Calculated properties

- a Σ13(510) grain boundary in Cu with S in hole 1 and its tight atom taken out: PET-MAD (a learned potential) segregation energy per defect -0.789 eV, grain-boundary free volume 0.799 Å